Formula	Space group	Theory	Remark	Result
Ag₂ZnSiO₄	No. 7	DFT (r2SCAN)	signs depend on the cell's orientation	bare electronic contribution to r11 5.32 pm/V; bare electronic contribution to r31 -1.53 pm/V; bare electronic contribution to r53 -1.52 pm/V; bare electronic contribution to r33 -0.46 pm/V; bare electronic contribution to r23 -0.37 pm/V; bare electronic contribution to r13 -0.38 pm/V
Li2ZrTeO6	R3	DFT (r2SCAN)	signs depend on the cell's orientation	bare electronic contribution to r33 0.72 pm/V; bare electronic contribution to r13 -0.22 pm/V; bare electronic contribution to r22 -0.39 pm/V; bare electronic contribution to r11 -0.10 pm/V; bare electronic contribution to r41 0.00 pm/V; bare electronic contribution to r51 -0.22 pm/V
Na₅Dy₄Si₄O₁₆F	No. 82	DFT (r2SCAN)	signs depend on the cell's orientation	bare electronic contribution to r63 0.00 pm/V; bare electronic contribution to r41 0.00 pm/V; bare electronic contribution to r13 0.05 pm/V; bare electronic contribution to r51 0.05 pm/V
GeP₂Se₆	No. 146	r²SCAN and r²SCAN+rVV10	signs depend on the cell's orientation	bare electronic contribution to r33 3.18 pm/V; bare electronic contribution to r11 -0.51 pm/V; bare electronic contribution to r22 -0.24 pm/V; bare electronic contribution to r13 -0.15 pm/V; bare electronic contribution to r51 -0.24 pm/V; bare electronic contribution to r41 0.00 pm/V